{"compound": "C₁₆H₂₄N₆O₈", "space_group": "P1̄, no. 2", "method": "r2SCAN+rVV10", "shear modulus [GPa]": 9.8, "Young's modulus [GPa]": 26.4, "Poisson ratio": 0.35, "density [g/cm³]": 1.58, "hydrostatic bulk modulus [GPa]": 19.0, "universal anisotropy index": 11}